First-principles data

## single-layer MoSe2 contacted by VTe2
r2SCAN+rVV10 with HSE06 band edges results
remark: this method failed a lab check: a barrier's change between two contacts, against spectra
Φ_Bn: 1.04 eV
Φ_Bp: 0.768 eV

## Fm-3m NiO(100) on Fm-3m LiF(100)
r2SCAN+rVV10 results
work of separation W_sep: 1.33 J m-2
minimum interfacial distance: 2.09 angstrom
interface dipole: 0.549 eV

## hexagonal MoS2(0001)/PtS(112) interface
r2SCAN+rVV10 with HSE06 band edges results
ΔE_v (MoS2 relative to PtS): -0.162 eV
ΔE_c (MoS2 relative to PtS): -0.282 eV

## WS2(0001) with a CdCl2(0001) overlayer
r2SCAN+rVV10 results
work of separation W_sep: 0.241 J m-2
minimum interfacial distance: 3.44 angstrom
interface dipole: -0.0284 eV

## RbCaF3(110)/CaF2(110) interface
r2SCAN+rVV10 with HSE06 band edges results
ΔE_v (RbCaF3 relative to CaF2): 0.311 eV
ΔE_c (RbCaF3 relative to CaF2): -0.465 eV

## Cmcm CaAg(001) on F-43m BAs(111)B, fit 2
r2SCAN+rVV10 results
remark: this method failed a lab check: work of separation
work of separation W_sep: 1.88 J m-2

## CaS(100) with a TiAl(110) overlayer
r2SCAN+rVV10 results
minimum interfacial distance: 2.59 angstrom
interface dipole: 1.39 eV

## hexagonal GaN(0001)A with a V3Si(111) overlayer
r2SCAN+rVV10 results
minimum interfacial distance: 1.88 angstrom
interface dipole: 0.367 eV